Simulation summary

Formula; Space group; Functional; Result
ClF2Na; R-3m; r2SCAN + SOC; "valence spin splitting 0.00 meV; valence spin splitting coefficient α 0.00 eV Å; conduction spin splitting 0.00 meV; conduction spin splitting coefficient α 0.00 eV Å"
MgNi2; P63/mmc; r2SCAN meta-GGA; magnetic moment 0.24 μB per atom
ScCoPdGa; F-43m; r2SCAN meta-GGA; formation energy -0.62 eV per atom
AuPt9V2; P4/mmm; r2SCAN meta-GGA; "plasma frequency 3.98 eV; rms Fermi velocity 3.00 ×10⁵ m/s; resistivity times mean free path 10.5 ×10⁻¹⁶ Ω m²; lowest plasma frequency 2.09 eV; highest plasma frequency 4.65 eV; resistivity times mean free path along best axis 7.99 ×10⁻¹⁶ Ω m²"
BaF8Sc2; C2/m; HSE06 hybrid DFT; "computed least direct gap 8.06 eV; computed band gap with spin-orbit coupling 8.03 eV"
As4Rh; P21/c; r2SCAN meta-GGA; states at the Fermi level 0.19 per eV per atom
AcCoRuO6; P312; r2SCAN+U; "sizes of spin moments (with spin-orbit coupling, Ru) 1.14 μB; net spin moment (with spin-orbit coupling) 1.99 μB per formula unit"
Ag2In; I4/mmm; r2SCAN meta-GGA; "field gradient Vzz (Ag) -1.59 ×10²¹ V/m²; field gradient's asymmetry (Ag) 0.00; field gradient Vzz (In) -6.81 ×10²¹ V/m²; field gradient's asymmetry (In) 0.00; quadrupole coupling size (In) 127 MHz; highest NQR line (In) 21.2 MHz"
CrS4TiV; Cm; r2SCAN meta-GGA; "energy above hull 32 meV/atom; cohesive energy 4.85 eV/atom; density 3.88 g/cm³"
Cs2GaHgI3; Immm; r2SCAN+rVV10; "mean Bader basin volume (Cs) 41.1 Å³; mean Bader basin volume (Hg) 35.4 Å³; mean Bader basin volume (Ga) 17.8 Å³; mean Bader basin volume (I) 54.9 Å³"
HfCo4Sn6; I-42m; r2SCAN meta-GGA; "field gradient Vzz (Hf) 11.3 ×10²¹ V/m²; field gradient's asymmetry (Hf) 0.00; quadrupole coupling size (Hf) 924 MHz; highest NQR line (Hf) 198 MHz; field gradient Vzz (Co) -2.19 ×10²¹ V/m²; field gradient's asymmetry (Co) 0.11"
Li2MgPd2ZnGa2; P-4m2; r2SCAN meta-GGA; "absorption of a small sphere in water (400 to 700 nm) 30 μm²/μm³; absorption of a small sphere in water (700 to 1350 nm) 1.5 μm²/μm³"